MACE-MPA-0+D3(BJ) (machine-learned potential) predicts that Rb<sub>2</sub>TaNbO<sub>6</sub> (space group Amm2) has a bulk modulus of 107 GPa.
DFT-PBEsol gives CsRbAuBr (space group F-43m) a bulk modulus of 15 GPa.
MACE-MPA-0 (machine-learned potential) gives SrMgS<sub>2</sub>O<sub>8</sub> (space group P-3m1) a bulk modulus of 52 GPa.
PET-OMat-S (machine-learned potential) gives CaRuCu<sub>2</sub> (space group R3m) a bulk modulus of 62 GPa.
DFT-PBEsol gives Be<sub>2</sub>Zn<sub>3</sub>SSe<sub>4</sub> (space group R3m) a bulk modulus of 73 GPa.
SevenNet-0 (machine-learned potential) gives CsBa<sub>2</sub>O<sub>6</sub>I (space group R3) a bulk modulus of 46 GPa.
DFT-PBEsol predicts that ordered LaIn<sub>0.75</sub>Ga<sub>0.25</sub> (space group R-3m) has a bulk modulus of 55 GPa.
DFT (LDA) predicts that Ba<sub>2</sub>PdO<sub>4</sub> (space group Cmmm) has a bulk modulus of 94 GPa.
DFT-HSE06 predicts that WNb<sub>5</sub> (space group C2/m) has a bulk modulus of 200 GPa.
DFT-PBEsol gives SrMgCuZn (space group R3m) a bulk modulus of 39 GPa.
DFT-PBEsol gives ordered Sc<sub>0.5</sub>In<sub>0.5</sub>N (space group P-3m1) a bulk modulus of 196 GPa.
GFN1-xTB (tight binding) gives Cu2HgCl3I (space group P1) a bulk modulus of 19 GPa.